Simulation summary

compound & space group & theory & result \\
\hline
ScHf$_4$Rh$_5$ & No. 123 & r²SCAN & number of 3d electrons per scandium atom in filled states 1.7; DOS-weighted average of E − E$_F$ over occupied Sc 3d states -2.79 eV; number of 5d electrons per hafnium atom in filled states 2.8; DOS-weighted average of E − E$_F$ over occupied Hf 5d states -3.35 eV; number of 4d electrons per rhodium atom in filled states 8.3; DOS-weighted average of E − E$_F$ over occupied Rh 4d states -3.38 eV \\
Y2PdAg6 & C2/m & r²SCAN & Y 4d contribution to N(E$_F$) in states per eV per Y atom 0.72; Pd 4d contribution to N(E$_F$) in states per eV per Pd atom 0.14; Ag 4d contribution to N(E$_F$) in states per eV per Ag atom 0.038 \\
Ca(N3)2 & Fddd & r²SCAN & effective hole mass parallel to b 2.2 m₀; a-axis hole effective mass 8.0 m₀ \\
Ti$_3$OsSe$_8$ & No. 12 & r²SCAN+rVV10 & average volume per atom 21.4 Å^3/atom \\